Crystal	Space group	Case	Functional	Remark	Result
Ge wet-etch step modeled by Ge-Ge cleavage of the GeH2(GeH3)-GeH3 cluster with F⁻(aq)	-	6 further explicit waters, etchant at 1 mol/L, direct path with no adduct	LC-ωPBE-D3(BJ)/SMD//B3LYP-D4	this method missed its lab check; the change with temperature is unreliable; ωB97M-V's barriers for Ge and SiGe are far above those from measured etch rates	log10 of the Eyring rate per bond in s⁻¹ (80 °C, 1 mol/L of etchant) -11.7
amorphous In-Ga-Zn oxide (In:Ga:Zn = 3:1:1)	-	O atom (bonded to 3 In and 1 Ga; 3.73 Å from the defect) at an O vacancy (charge 0; the missing O was bonded to 2 In, 1 Ga and 1 Zn; nearest metals Ga at 1.4 Å, In at 2.0 Å, In at 2.2 Å, Zn at 2.6 Å and Ga at 3.2 Å)	DFT (r2SCAN)	not checked against measurements; a learned potential made the glass; it may ionize in a larger cell; with the core hole its sign may differ	initial-state O 1s binding-energy shift (relative to its element's mean in the defect-free film) 0.46 eV; initial-state O 1s binding-energy shift (relative to the same atom without the defect) -0.05 eV
tetragonal rutile tin dioxide	-	Sc incorporated on the Sn sublattice, charge 0, spin 1/2, about Cs symmetry, nucleus: Sn with 6 O at 2.01 to 2.18 Å, 2.18 Å from the atom with the most spin	r²SCAN on HSE06 geometries	the isotropic part lacks core polarization	isotropic ¹¹⁹Sn hyperfine coupling a 122 MHz; axial ¹¹⁹Sn hyperfine coupling b (A∥ = a + 2b) 4.89 MHz
bare W(110)	-	surface W atom (bonded to 10 W, and to Br of the adsorbate; level with the adsorbate-free surface's top heavy atom; one of 4 alike) beside reacted TiBr4 (split into Br2Ti (on W) and 2 × Br (on W)), coverage 0.88 per nm²	r²SCAN on r²SCAN+rVV10 geometries	other products may be lower	Bader charge of W (ground state) 0.08 e; Bader charge of W (with the core hole, counting its charge) -0.49 e
diamond cubic silicon	-	Fe–Ga defect pair (Fe_i–Ga_Si), net spin 4 μB at charge +1 and 3 μB at charge 0	DD-r²SCAN	-	transition level above valence band (+1/0) 0.19 eV; transition level below conduction band (+1/0) 0.96 eV
bixbyite In2O3	Ia-3	Mo on In's site next to N on O's site, charge +1, spin 1/2, on the In site with 6 O at a mean 2.19 Å, about C1 symmetry, nucleus: In with 6 O at 2.12 to 2.27 Å, 3.4 Å from the atom with the most spin	DD-PBE0 on HSE06 geometries	-	quadrupole coupling eQVzz/h of ¹¹⁵In 104 MHz; net spin on the atom (in its Voronoi cell) 0.009 electrons
amorphous In-Ga-Zn oxide (In:Ga:Zn = 1:1:2)	-	O atom (bonded to 2 In, 1 Ga and 1 Zn; 3.11 Å from the defect) at an O vacancy (charge 0; the missing O was bonded to 1 In, 1 Ga and 2 Zn; nearest metals Zn at 1.8 Å, In at 1.9 Å, Zn at 1.9 Å, Ga at 2.5 Å and Zn at 3.4 Å)	LAK on r²SCAN geometries	such values missed their lab check; a learned potential made the glass	quadrupole coupling C_Q of ¹⁷O -2.28 MHz
initial complex formed between NbCl5 and CH3CH2OH in the gas phase before protolytic cleavage to Nb(CH3CH2O)Cl4 and HCl	-	singlet	PW6B95-D3(BJ)//ωB97X-D3(BJ)	not checked against measurements	enthalpy at 298 K relative to the separated reactants -79.2 kJ/mol
orthorhombic MgZnO2	#26	Ni at an interstitial site, an ordered alloy	hybrid DFT (HSE06)	a lower state may be missing; a further charge may be stable; this method missed its lab check	highest stable charge 2 e; lowest stable charge 0.00 e
α-cristobalite SiO2(101) slab with a surface F density of 4.9 atoms/nm²	-	surface Si atom (bonded to 3 O and F, and to N of the adsorbate; 1.1 Å below the adsorbate-free surface's top heavy atom) beside intact adsorbed Hf(NEtMe)4, coverage 0.61 per nm²	PBEsol ΔSCF on r²SCAN+rVV10 geometries	its lab check passed, but had no case like this	core-level Si 2p3/2 binding energy (from the vacuum level of the adsorbate-free surface, calibrated to one measured line) 109.01 eV; core-level Si 2p3/2 binding-energy shift (relative to the substrate's own line) -0.49 eV
β-Si3N4 (0001) with surface densities of 6.0 nm⁻² for NH2 and 6.0 nm⁻² for NH	-	C atom (in a molecule with no bond to the surface; bonded to 3 H and C; one of 6 alike) of intact adsorbed W(NtBu)2(NMe2)2, coverage 0.67 per nm²	PBEsol ΔSCF on r²SCAN+rVV10 geometries	its lab check passed, but had no case like this	core-level C 1s binding energy (from the vacuum level of the adsorbate-free surface, calibrated to one measured line) 289.09 eV
α-alumina	-	Ir at an interstitial site, charge +3, atom: Ir with 6 O at 1.98 to 2.08 Å and 2 Al at 2.26 to 2.56 Å, part of the defect	PBEsol ΔSCF on r²SCAN geometries	such values missed their lab check, which had only other elements; metastable, as the same atoms form a lower defect; the frozen core may make Ir's shifts too large	core-level Ir 4f binding-energy shift (relative to Ir on Al's site at charge 0) 1.87 eV
8-formula-unit perovskite BaZrO3 cell containing 1 Ba in place of Zr and 1 vacant O site	-	lowest arrangement found, stress-free, space group P1	r²SCAN+rVV10	not checked against measurements	effective coordination number of Zr 5.7; largest displacement of Zr from its ideal site 0.24 Å; largest displacement of O from its ideal site 0.34 Å
amorphous In-Zn-O with In:Zn = 1:1	-	O atom (neighbours Zn at 1.89 Å (which has 4 O), Zn at 1.96 Å (5 O), In at 2.06 Å (5 O)), defect-free, quenched sample 5, 1 eV broadening, energy scale calibrated to ZnO's measured peak	LAK with a full core hole on r²SCAN geometries	not checked against measurements; a learned potential made the glass	peak cross-section of the O K-edge absorption (1st of 4 peaks) 0.78 Mb; peak cross-section of the O K-edge absorption (2nd of 4 peaks) 0.90 Mb; peak cross-section of the O K-edge absorption (3rd of 4 peaks) 0.46 Mb; peak cross-section of the O K-edge absorption (4th of 4 peaks) 0.48 Mb
clean GaAs(110) surface after uptake of 3.0 H atoms/nm²	-	1.35 nm² cell	r²SCAN+rVV10	-	mean Bader charge (added H bonded to 1 Ga) -0.34 e; mean H-Ga bond length (added H bonded to 1 Ga) 1.550 Å
fluorinated monoclinic HfO2(-111), with 18.3 F per nm², after adding 6.1 HF per nm²	-	one impact of a neutral 50 eV Ar atom, incident along the normal, on a line that passes 1.12 Å from H 2.2 Å below the top and 0.58 Å from O 2.9 Å below the top, slab at 0 K	RPBE molecular dynamics	not checked against measurements; one trajectory, not a mean	greatest depth of the Ar (below the host's highest atom, negative above it) 4.14 Å; greatest recoil energy of any of the slab's atoms 23.62 eV